First-principles data

formula & space group & method & magnetic moment per atom [μB per atom] \\
\hline
Ag4NiTe4 & P-1 & r2SCAN+rVV10 & 0.00 \\
FeTi$_{5}$O$_{12}$ & #22 & r2SCAN+U & 0.00 \\